DFT results

transition-state theory on optB88-vdW//r²SCAN+rVV10 gives bis(diethylamino)silane adsorbed on clean Ru(0001) (supercell area 1.57 nm², p_gas = 10 Pa) (remark: not checked against measurements) a log10(θ) at adsorption-desorption equilibrium for the intact molecule, 250 °C, reactions ignored of -1.6.